Computed values

Q: What does r²SCAN on HSE06 geometries give for F_O-F_O in alpha-quartz silicon dioxide in P3_221, No. 154 (charge -1, spin 1/2, about C1 symmetry, nucleus: O with 2 Si at 1.58 to 1.70 Å, 1.7 Å from the atom with the most spin) (remark: this charge is never the stable one)?
A: The ¹⁷O C_Q is -5.12 MHz and the spin density integrated over the atom's Voronoi cell is 0.059 electrons.

Task: estimate the r²SCAN on HSE06 geometries result for the point defect As_O in monoclinic hafnium dioxide (charge +2, spin 1/2, on the O site with 3 Hf at a mean 2.08 Å, about C1 symmetry, nucleus: O with 3 Hf at 2.03 to 2.14 Å, 2.67 Å from the atom with the most spin) (remark: this charge is never the stable one).
Answer: ¹⁷O C_Q -0.74 MHz and spin density integrated over the atom's Voronoi cell 0.043 electrons